First-principles data

When Ga₂PSb (P3m1) is calculated with r2SCAN, the lattice parameter a is 4.081 Å and the c is 6.762 Å.

We ran PBEsol on the neutral point defect V_N (site 2 of 2) in Nb₂CN (P-3m1) (48-atom supercell) and found that its mean outward NN displacement Δr around the defect is 0.004 Å and its maximum host-atom displacement is 0.062 Å.

When SnSi₃O₈ (P2) is calculated with PBE+D3, the direction-averaged hole mass mh (harmonic mean) is 1.317 m_0.

We ran PBE on a freestanding sheet of SnBiSbTe₄ (R3m) (layer number N = 1) (remark: doubtful) and found that its VBM depth below vacuum is 4.94 eV.

We ran PBE on the (100) surface of rock-salt GeTe (Fm-3m) (18.0 Å film) (remark: doubtful: the cells may differ in a second way, such as a distortion that only some of them made, so their differences needn't come from the stated change) and found that its VBM depth below vacuum is 4.21 eV.

We ran r2SCAN+D3(BJ)-ATM on a neutral O interstitial in wurtzite AlP (P63mc) (48-atom cell, P-rich) and found that its defect formation energy is -1.84 eV.

When NbRu₂Al (P4/mmm) is calculated with PBE, the ΘD (elastic) is 472.5 K.

We ran PBEsol on a (11-20) slab of Al₄P₃As (R3m) (film 5.9 angstroms in thickness) and found that its average nearest-neighbor distance is 2.356 Å, its extent of the slab's atomic coordinates along the surface normal is 4.518 Å and its minimum interatomic distance is 2.322 Å.

When C substituting for As in GaAs (P3m1) (1 in 18) is calculated with SevenNet-0 (machine-learned potential), the energy of substitution is 2.90 eV.

When the (110) surface of YScN2 (P4/mmm) (9.4 Å film) is calculated with HSE06, the calculated band gap Eg is 1.06 eV.

When MnFe₂Al (Immm) (biaxial ε∥ = +0.75% in (100) ∥ {110}_cubic) is calculated with PBEsol, the highest spin magnetic moment among all atomic sites is 2.105 μB.

When a (110) slab of stishovite (SiO₂) (P4₂/mnm) (film 14.8 angstroms in thickness) is calculated with LDA, the conduction band minimum below the vacuum level is 4.23 eV. Experiment gives SiO2 (amorphous) an electron affinity of 0.9 eV (300 K, approximate).